{"formula": "amorphous InGaO_x (In/Ga = 1/5)", "case": "Ga atom (with a share of the trapped electrons; neighbours O at 1.91, 1.94 and 1.95 Å; nearest metal Ga at 2.43 Å; 1.55 Å from the defect) at an O vacancy with one H 2.9 Å away (charge -1; as H on metal; the missing O was bonded to 4 Ga; the metals nearest to the vacant site are Ga at 1.4 Å, Ga at 1.5 Å, Ga at 2.4 Å, Ga at 3.5 Å and Ga at 3.8 Å)", "xc": "r2SCAN", "remark": "a learned potential made the glass; metals trap two of the electrons, and in HSE06 such forms are almost never as stable as charge +1", "sphere-projected s population difference for the same atom (defective minus defect-free)": 0.14}